According to r2SCAN, a (1 1 0) slab of Y2Ti3O9 [Pnma] has a surface energy of 1.30 J/m².